Relaxed structures from a DFT study of a Ge dangling bond (backed by three Ge) near the interface of GeO2 on Ge(001)

They can include metastable forms and reference structures, such as a clean host or a free molecule. Learned potentials proposed many of the starting structures, and made any amorphous part.

A reaction's end (FGe124H7O64), relaxed in r2SCAN:
196
Lattice="11.3532 0 0 0 11.3532 0 0.4811 -0.3806 28.5721" pbc="T T T"
O 4.997 4.832 0.117
H 4.342 9.29 0.062
O 5.787 0.567 0.57
O 3.152 2.827 0.828
O 8.571 8.23 0.791
H 11.139 5.427 1.021
Ge 7.204 1.363 1.309
Ge 2.027 7.431 1.282
Ge 9.756 9.473 1.314
Ge 1.962 1.649 1.448
Ge 4.273 4.026 1.519
Ge 10.174 4.358 1.531
Ge 3.856 9.169 1.487
Ge 7.444 7.112 1.657
Ge 0.189 8.393 2.654
Ge 3.045 11.177 2.711
Ge 8.595 11.187 2.652
Ge 0.172 2.75 2.76
Ge 5.91 2.783 2.83
Ge 2.936 5.633 2.752
Ge 5.727 8.354 2.859
Ge 8.734 5.595 3.026
Ge 10.06 1.262 4.091
Ge 4.482 1.254 4.163
Ge 1.543 4.198 4.199
Ge 1.513 9.876 4.15
Ge 7.179 9.859 4.175
Ge 7.251 4.167 4.316
Ge 4.388 6.907 4.28
Ge 10.209 7.045 4.268
Ge 3.013 2.725 5.538
Ge 8.699 2.689 5.603
Ge 2.951 8.421 5.583
Ge 8.67 8.457 5.573
Ge 0.103 11.254 5.592
Ge 5.805 5.544 5.714
Ge 0.192 5.584 5.691
Ge 5.845 11.254 5.666
Ge 1.559 1.332 6.971
Ge 10.092 4.137 7.034
Ge 7.262 7.026 7.014
Ge 4.389 9.82 7.021
Ge 10.058 9.847 7.05
Ge 7.278 1.311 7.064
Ge 4.388 4.102 7.072
Ge 1.598 7.006 7.081
Ge 2.966 -0.093 8.4
Ge 0.17 2.732 8.442
Ge 8.659 5.581 8.415
Ge 5.828 8.417 8.444
Ge 8.67 -0.097 8.5
Ge 5.839 2.713 8.47
Ge 3.002 5.565 8.49
Ge 11.488 8.412 8.456
Ge 7.253 4.18 9.847
Ge 1.577 9.838 9.841
Ge 4.381 1.298 9.85
Ge 10.118 1.324 9.891
Ge 1.564 4.141 9.896
Ge 4.441 6.989 9.892
Ge 10.06 6.98 9.865
Ge 7.223 9.834 9.894
Ge 5.762 -0.114 11.288
Ge 11.54 -0.122 11.287
Ge 3.003 2.718 11.302
Ge 8.693 2.793 11.255
Ge 5.841 5.55 11.308
Ge 11.481 5.569 11.285
Ge 3.007 8.44 11.268
Ge 8.643 8.398 11.293
Ge 7.186 1.399 12.58
Ge 1.573 7.012 12.643
Ge 1.622 1.26 12.731
Ge 4.404 4.149 12.738
Ge 7.228 6.98 12.735
Ge 10.103 9.813 12.677
Ge 10.092 4.166 12.753
Ge 4.371 9.839 12.778
Ge 8.608 -0.03 13.891
Ge 11.565 2.694 14.092
Ge 2.954 5.602 14.085
Ge 11.552 8.392 14.115
Ge 5.829 2.719 14.151
Ge 8.679 5.621 14.171
Ge 5.766 8.373 14.159
Ge 2.99 -0.112 14.294
Ge 7.326 9.85 15.329
Ge 10.055 1.247 15.369
Ge 1.622 4.125 15.504
Ge 7.218 4.198 15.546
Ge 4.247 7.021 15.624
Ge 10.185 6.973 15.588
Ge 4.525 1.267 15.698
Ge 1.514 9.78 15.707
Ge 9.171 8.945 16.601
Ge 8.926 2.919 16.715
Ge 10.871 10.774 16.743
Ge 3.324 3.045 16.935
Ge 11.355 5.27 16.915
Ge 5.62 5.476 16.905
Ge 5.929 10.984 16.954
Ge 2.824 8.337 17.249
O 10.063 4.118 17.271
O 4.48 4.261 17.544
H 7.463 1.032 18.226
O 6.402 6.408 18.202
O 8.383 8.89 18.195
O 8.478 2.205 18.299
H 0.537 5.54 18.297
O 10.772 0.129 18.386
O 6.778 0.329 18.368
O 2.491 2.488 18.397
Ge 4.523 9.613 18.41
O 1.964 7.321 18.495
O 3.893 11.042 19.25
O 10.57 7.488 19.293
O 6.75 3.908 19.56
O 5.233 8.563 19.649
O 1.148 9.66 19.576
H 7.149 10.823 19.583
Ge 0.866 7.933 19.74
Ge 9.125 8.462 19.718
Ge 8.261 3.046 19.827
Ge 6.307 7.196 19.775
Ge 11.155 10.735 19.915
Ge 2.611 2.961 20.075
O 9.674 3.992 20.157
O 3.87 4.142 20.303
F 7.348 10.232 20.325
O 1.146 3.793 20.503
O 7.909 7.465 20.457
O 9.889 9.753 20.627
Ge 5.524 4.381 20.746
Ge 3.947 0.216 20.904
O 11.607 0.66 20.974
O 5.653 6.098 20.987
O 2.848 1.555 21.069
O 8.044 1.882 21.107
O 5.55 0.73 21.339
Ge 10.97 3.872 21.327
O 1.188 7.529 21.414
O 3.481 10.224 21.9
Ge 6.593 1.883 22.097
O 5.933 3.506 22.203
O 10.852 5.377 22.158
Ge 11.271 1.041 22.644
O 10.68 2.679 22.557
O 5.675 8.397 22.568
Ge 0.398 6.721 22.764
O 10.086 -0.065 23.231
Ge 4.42 9.491 23.168
O 3.402 2.845 23.612
O 10.43 7.561 23.602
O 1.303 0.961 23.708
O 7.042 1.475 23.715
O 7.695 6.407 23.703
Ge 6.105 7.163 23.762
O 1.691 6.266 23.859
H 3.915 3.56 24.008
O 4.658 6.131 23.956
O 3.222 8.629 24.103
O 5.036 10.816 24.134
Ge 3.173 6.938 24.534
Ge 6.582 0.067 24.631
Ge 2.1 2.238 24.598
Ge 9.229 6.724 24.6
O 7.939 10.316 24.628
Ge 9.539 -0.307 24.88
O 0.973 3.542 24.865
O 10.031 5.251 25.114
O 6.019 8.224 25.17
O 10.485 9.761 25.564
H 9.516 0.959 25.711
O 2.796 1.536 26.04
Ge 11.232 4.31 25.973
O 8.728 7.624 26.03
O 6.429 0.665 26.273
O 3.074 6.7 26.267
Ge 7.085 8.009 26.523
O 1.703 10.188 26.482
O 10.377 3.006 26.789
O 11.804 7.726 26.93
Ge 11.53 9.445 26.897
Ge 2.653 0.157 27.084
O 0.858 5.097 27.205
O 6.382 6.605 27.285
Ge 1.735 6.62 27.421
O 6.899 9.449 27.502
O 4.196 10.778 27.465
Ge 5.937 10.937 27.543
O 8.109 4.348 27.654
Ge 9.353 3.225 28.208
Ge 6.942 5.412 28.44
O 10.807 9.923 28.424
O 1.772 0.645 28.516
O 8.606 1.65 28.517

A reaction's end (FGe124H7O64), relaxed in HSE06:
196
Lattice="11.3532 0 0 0 11.3532 0 0.4811 -0.3806 28.5721" pbc="T T T"
O 4.977 4.843 0.148
H 4.291 9.316 0.072
O 5.782 0.56 0.567
O 8.559 8.235 0.823
O 3.129 2.823 0.864
H 11.14 5.428 1.034
Ge 7.182 1.352 1.322
Ge 2.005 7.425 1.294
Ge 9.742 9.473 1.336
Ge 1.945 1.641 1.468
Ge 4.25 4.024 1.534
Ge 10.164 4.363 1.538
Ge 3.829 9.166 1.504
Ge 7.43 7.109 1.663
Ge 0.169 8.385 2.668
Ge 3.021 11.17 2.732
Ge 8.572 11.181 2.666
Ge 0.148 2.742 2.764
Ge 5.886 2.772 2.837
Ge 2.912 5.63 2.76
Ge 5.707 8.345 2.862
Ge 8.716 5.59 3.033
Ge 10.038 1.256 4.096
Ge 4.462 1.246 4.171
Ge 1.52 4.189 4.199
Ge 7.155 9.848 4.178
Ge 1.489 9.866 4.161
Ge 7.231 4.158 4.317
Ge 4.366 6.901 4.282
Ge 10.19 7.038 4.275
Ge 2.99 2.716 5.535
Ge 8.677 2.68 5.604
Ge 2.929 8.411 5.584
Ge 8.646 8.448 5.571
Ge 11.43 11.245 5.595
Ge 5.782 5.533 5.712
Ge 0.171 5.572 5.689
Ge 5.823 11.241 5.665
Ge 1.536 1.324 6.966
Ge 10.07 4.129 7.031
Ge 7.24 7.016 7.008
Ge 4.367 9.809 7.019
Ge 10.032 9.835 7.047
Ge 7.255 1.296 7.058
Ge 4.365 4.088 7.065
Ge 1.576 6.992 7.076
Ge 2.942 -0.102 8.391
Ge 0.146 2.721 8.436
Ge 8.635 5.571 8.406
Ge 5.809 8.406 8.437
Ge 11.461 8.397 8.444
Ge 8.644 -0.11 8.494
Ge 5.812 2.692 8.46
Ge 2.978 5.547 8.478
Ge 4.353 1.283 9.847
Ge 7.232 4.155 9.824
Ge 1.552 9.823 9.819
Ge 10.09 1.312 9.877
Ge 1.543 4.127 9.887
Ge 4.42 6.97 9.868
Ge 10.034 6.971 9.857
Ge 7.201 9.824 9.891
Ge 8.667 2.778 11.243
Ge 2.982 8.419 11.234
Ge 5.736 -0.127 11.283
Ge 11.513 -0.137 11.259
Ge 2.972 2.7 11.3
Ge 5.815 5.52 11.271
Ge 11.455 5.554 11.268
Ge 8.623 8.39 11.29
Ge 7.154 1.395 12.573
Ge 1.547 7.003 12.612
Ge 1.577 1.236 12.715
Ge 4.384 4.136 12.718
Ge 10.075 4.146 12.735
Ge 7.207 6.934 12.69
Ge 4.34 9.805 12.749
Ge 10.09 9.815 12.668
Ge 8.588 -0.029 13.878
Ge 2.922 5.59 14.048
Ge 5.807 2.726 14.147
Ge 11.52 2.661 14.089
Ge 8.667 5.605 14.137
Ge 5.727 8.3 14.099
Ge 11.552 8.394 14.093
Ge 2.941 -0.157 14.252
Ge 7.303 9.772 15.224
Ge 9.991 1.258 15.397
Ge 1.594 4.115 15.464
Ge 7.224 4.203 15.533
Ge 10.172 6.977 15.531
Ge 4.451 1.242 15.622
Ge 4.199 6.998 15.605
Ge 1.499 9.76 15.723
Ge 9.147 8.938 16.558
Ge 10.846 10.781 16.729
Ge 8.876 2.927 16.783
Ge 5.85 10.897 16.762
Ge 3.27 3.005 16.9
Ge 11.338 5.281 16.86
Ge 5.602 5.475 16.869
O 10.027 4.171 17.206
Ge 2.849 8.332 17.287
O 4.614 4.081 17.412
F 6.978 0.339 17.864
O 8.379 8.75 18.146
H 0.561 5.593 18.217
O 6.168 6.473 18.219
O 10.827 0.164 18.355
O 8.376 2.36 18.363
O 2.459 2.587 18.408
Ge 4.584 9.622 18.428
H 5.416 2.852 18.536
O 2.015 7.323 18.552
H 6.171 1.54 18.852
O 5.517 2.16 19.209
O 10.613 7.428 19.345
O 3.953 11.035 19.262
O 1.071 9.633 19.567
Ge 9.163 8.382 19.654
O 5.483 8.748 19.665
O 7.098 4.385 19.824
Ge 6.306 7.217 19.805
Ge 0.897 7.913 19.779
Ge 8.375 3.185 19.886
Ge 11.113 10.747 19.886
Ge 2.777 3.028 20.072
O 9.942 3.886 20.107
O 4.005 4.26 20.142
O 7.92 7.485 20.452
O 9.723 9.833 20.458
O 1.363 3.839 20.673
Ge 5.609 4.474 20.772
Ge 4.088 0.243 20.9
O 11.68 0.583 20.988
O 3.07 1.636 21.064
O 8.074 2.02 21.146
O 5.596 6.206 21.051
Ge 11.132 3.851 21.367
O 5.715 0.539 21.466
O 1.178 7.548 21.458
O 3.528 10.288 21.908
Ge 6.61 1.899 22.083
O 5.827 3.46 22.163
O 10.917 5.342 22.204
Ge 11.363 1.005 22.649
O 10.781 2.637 22.553
O 5.687 8.466 22.608
Ge 0.405 6.719 22.802
O 10.194 -0.11 23.244
Ge 4.43 9.557 23.198
O 10.415 7.539 23.612
O 1.395 0.974 23.706
O 7.025 1.554 23.73
O 3.421 2.919 23.699
O 7.679 6.429 23.707
Ge 6.098 7.201 23.765
O 1.699 6.316 23.901
O 4.652 6.182 23.971
H 3.922 3.627 24.114
O 3.236 8.67 24.113
O 5.047 10.841 24.207
Ge 6.59 0.14 24.638
Ge 2.117 2.263 24.633
Ge 9.208 6.716 24.608
Ge 3.181 6.989 24.559
O 7.948 10.396 24.583
Ge 9.557 -0.286 24.866
O 0.945 3.523 24.897
O 10.013 5.254 25.137
O 6.023 8.23 25.188
O 10.423 9.781 25.642
H 9.559 1.011 25.651
Ge 11.215 4.313 25.989
O 8.704 7.611 26.034
O 2.777 1.568 26.09
O 6.458 0.677 26.298
O 3.067 6.745 26.288
Ge 7.072 8.006 26.54
O 1.665 10.238 26.475
O 10.36 3.023 26.816
Ge 11.519 9.472 26.927
O 0.463 7.763 26.974
Ge 2.651 0.166 27.095
O 0.845 5.124 27.196
O 6.377 6.607 27.304
Ge 1.728 6.635 27.431
O 4.197 10.786 27.442
O 6.878 9.447 27.503
Ge 5.934 10.94 27.539
O 8.075 4.325 27.69
Ge 9.333 3.223 28.228
O 1.786 0.619 28.541
Ge 6.921 5.407 28.451
O 10.826 9.927 28.47
O 8.614 1.649 28.567

A reaction's end (FGe124H7O64), relaxed in HSE06:
196
Lattice="11.3532 0 0 0 11.3532 0 0.4811 -0.3806 28.5721" pbc="T T T"
H 4.314 9.312 0.078
O 4.992 4.853 0.154
O 5.8 0.552 0.568
O 8.571 8.243 0.824
O 3.147 2.832 0.866
H 11.152 5.432 1.038
Ge 7.196 1.352 1.325
Ge 2.021 7.426 1.298
Ge 9.757 9.479 1.338
Ge 1.959 1.653 1.466
Ge 4.267 4.032 1.539
Ge 10.178 4.367 1.543
Ge 3.844 9.171 1.509
Ge 7.444 7.118 1.665
Ge 0.185 8.39 2.671
Ge 3.034 11.179 2.731
Ge 8.59 11.188 2.672
Ge 0.166 2.751 2.772
Ge 5.902 2.777 2.841
Ge 2.93 5.636 2.768
Ge 5.723 8.354 2.87
Ge 8.729 5.597 3.035
Ge 10.056 1.264 4.102
Ge 4.475 1.254 4.176
Ge 1.537 4.198 4.21
Ge 1.506 9.874 4.163
Ge 7.172 9.858 4.187
Ge 7.247 4.164 4.321
Ge 4.383 6.91 4.29
Ge 10.204 7.045 4.28
Ge 3.008 2.726 5.545
Ge 8.695 2.69 5.61
Ge 2.946 8.422 5.59
Ge 8.664 8.457 5.58
Ge 0.096 11.253 5.601
Ge 5.8 5.542 5.718
Ge 0.187 5.583 5.699
Ge 5.84 11.254 5.675
Ge 1.555 1.332 6.974
Ge 10.087 4.137 7.04
Ge 7.258 7.024 7.016
Ge 4.383 9.82 7.027
Ge 7.274 1.312 7.069
Ge 4.383 4.101 7.076
Ge 1.594 7.006 7.086
Ge 10.051 9.846 7.056
Ge 2.961 -0.092 8.403
Ge 0.167 2.731 8.444
Ge 8.655 5.582 8.417
Ge 5.825 8.415 8.444
Ge 8.665 -0.098 8.504
Ge 5.834 2.712 8.472
Ge 2.997 5.564 8.491
Ge 11.483 8.412 8.457
Ge 7.249 4.179 9.845
Ge 1.572 9.838 9.839
Ge 4.377 1.298 9.851
Ge 10.115 1.323 9.89
Ge 1.561 4.139 9.895
Ge 4.438 6.988 9.888
Ge 10.056 6.981 9.867
Ge 7.218 9.833 9.894
Ge 8.69 2.793 11.25
Ge 5.758 -0.116 11.285
Ge 11.534 -0.123 11.284
Ge 2.999 2.717 11.302
Ge 5.836 5.55 11.302
Ge 11.478 5.567 11.281
Ge 3.005 8.44 11.26
Ge 8.64 8.4 11.293
Ge 7.185 1.397 12.57
Ge 1.572 7.011 12.632
Ge 1.617 1.255 12.725
Ge 4.402 4.15 12.732
Ge 10.089 4.164 12.745
Ge 7.221 6.98 12.726
Ge 10.099 9.816 12.677
Ge 4.365 9.837 12.772
Ge 8.604 -0.027 13.892
Ge 5.829 2.716 14.135
Ge 11.56 2.69 14.082
Ge 2.951 5.605 14.076
Ge 5.761 8.371 14.149
Ge 11.554 8.393 14.101
Ge 8.674 5.619 14.155
Ge 2.983 -0.118 14.285
Ge 7.315 9.852 15.32
Ge 10.05 1.255 15.37
Ge 1.617 4.123 15.487
Ge 7.218 4.195 15.529
Ge 4.245 7.024 15.614
Ge 10.182 6.975 15.56
Ge 4.517 1.269 15.673
Ge 1.51 9.774 15.699
Ge 9.171 8.946 16.577
Ge 8.924 2.931 16.718
Ge 10.87 10.775 16.732
Ge 3.321 3.042 16.911
Ge 11.349 5.275 16.887
Ge 5.618 5.47 16.881
Ge 5.915 10.994 16.936
Ge 2.826 8.337 17.243
O 10.056 4.137 17.254
O 4.482 4.252 17.5
H 7.448 1.051 18.2
O 6.406 6.388 18.175
O 8.413 8.854 18.175
O 6.781 0.336 18.331
O 8.464 2.23 18.299
H 0.556 5.559 18.255
O 10.792 0.103 18.381
O 2.515 2.471 18.375
Ge 4.52 9.624 18.401
O 1.98 7.311 18.483
O 10.589 7.447 19.289
O 3.902 11.03 19.272
O 6.745 3.917 19.569
O 5.262 8.558 19.594
O 1.142 9.622 19.556
H 7.151 10.846 19.573
Ge 6.313 7.185 19.736
Ge 0.878 7.901 19.729
Ge 9.146 8.418 19.691
Ge 8.25 3.06 19.83
Ge 11.164 10.702 19.904
Ge 2.611 2.953 20.047
O 9.662 3.995 20.17
O 3.864 4.132 20.277
F 7.349 10.273 20.315
O 1.127 3.758 20.445
O 7.909 7.45 20.421
O 9.893 9.718 20.589
Ge 5.507 4.391 20.732
Ge 3.954 0.222 20.915
O 5.632 6.107 20.943
O 11.65 0.589 20.984
O 2.862 1.564 21.053
O 8.024 1.915 21.117
Ge 10.977 3.853 21.307
O 5.54 0.762 21.354
O 1.178 7.504 21.403
O 3.504 10.238 21.923
Ge 6.581 1.913 22.106
O 5.914 3.529 22.19
O 10.902 5.332 22.176
O 10.703 2.637 22.509
Ge 11.314 1.016 22.637
O 5.667 8.388 22.582
Ge 0.405 6.705 22.761
Ge 4.434 9.495 23.186
O 10.153 -0.092 23.252
O 10.426 7.523 23.594
O 1.342 0.987 23.699
O 7.017 1.513 23.725
O 3.405 2.894 23.657
O 7.687 6.4 23.703
Ge 6.102 7.155 23.765
O 1.703 6.289 23.855
O 4.655 6.136 23.971
H 3.913 3.606 24.056
O 3.245 8.632 24.125
O 5.069 10.81 24.141
Ge 3.176 6.945 24.546
Ge 6.594 0.098 24.638
Ge 2.106 2.257 24.616
Ge 9.219 6.706 24.595
O 7.955 10.364 24.615
Ge 9.561 -0.3 24.884
O 0.951 3.53 24.891
O 10.017 5.245 25.134
O 6.029 8.21 25.169
O 10.456 9.767 25.625
H 9.552 0.983 25.691
Ge 11.217 4.308 25.99
O 8.714 7.613 26.013
O 2.787 1.553 26.058
O 6.435 0.662 26.284
O 3.06 6.696 26.273
Ge 7.082 8.001 26.523
O 1.681 10.232 26.486
O 10.365 3.016 26.814
Ge 11.535 9.464 26.928
O 0.478 7.756 26.976
Ge 2.656 0.173 27.095
O 0.838 5.115 27.206
O 6.394 6.602 27.293
Ge 1.735 6.619 27.435
O 6.878 9.441 27.487
O 4.198 10.791 27.457
Ge 5.936 10.933 27.544
O 8.092 4.329 27.698
Ge 9.347 3.222 28.232
O 1.791 0.651 28.532
Ge 6.937 5.414 28.453
O 10.834 9.926 28.464
O 8.621 1.65 28.565
